Task: estimate the GLLB-SC result for rhombohedral gallium lead bromide Ga2PbBr6 [R3] (-4.5% biaxial strain in (0001), no Poisson relaxation).
Answer: calculated E_gap 4.25 eV

Task: estimate the DFT (LDA) result for tetragonal SrAgSeCl [P4/nmm].
Answer: calculated E_gap 0.93 eV

Q: What does N12-SX give for tetragonal lead cadmium sulfide Pb4CdS5 [I4/m]?
A: The calculated E_gap is 1.61 eV.

Q: What does WC give for tetragonal cesium nitride CsN2 [I4/mmm]?
A: The calculated E_gap is 0.00 eV.

Task: estimate the r²SCANh result for RbK2Br3 [P-3m1] (on the lattice of RbK2I3).
Answer: calculated E_gap 5.07 eV

Task: estimate the DFT-PBEsol result for monoclinic sodium calcium hafnium telluride Na2CaHfTe4 [P2/m] (biaxial ε∥ = -1.6%, (001) plane).
Answer: calculated E_gap 0.00 eV

Task: estimate the PBEsol+SOC result for CaAg3Ga [I4mm] (on the lattice of BaAg3Ga).
Answer: calculated E_gap 0.00 eV

Q: What does HSE06+D3(BJ) give for Pd3TeS4Se [R3]?
A: The calculated E_gap is 0.00 eV.

Q: What does DFT-PBEsol give for tetragonal lanthanum palladium nickel phosphide LaPdNiP2 [I-4m2]?
A: The calculated E_gap is 0.00 eV.

Q: What does DFT-r2SCAN give for Sn3CdSSe3 [R3m]?
A: The calculated E_gap is 0.25 eV.

Task: estimate the DFT (LDA) result for rhombohedral GeSb2S4 [R-3m].
Answer: calculated E_gap 0.40 eV

Task: estimate the SG4 result for Sr2ThLi2S5 [C2/m].
Answer: calculated E_gap 1.37 eV

Q: What does mBEEF give for tetragonal beryllium cadmium telluride BeCd4Te5 [I-4]?
A: The calculated E_gap is 1.56 eV.

Q: What does DFT-r2SCAN give for cubic yttrium rhodium selenide YRhSe [F-43m] (keeping the YRhTe lattice)?
A: The calculated E_gap is 0.00 eV.

Task: estimate the DFT-r2SCAN result for V5RuSi2 [P-4m2].
Answer: calculated E_gap 0.00 eV

Task: estimate the r²SCAN+D3(BJ)-ATM result for tetragonal Al-Ti-Rh compound Al3TiRh4 [P4/mmm].
Answer: calculated E_gap 0.00 eV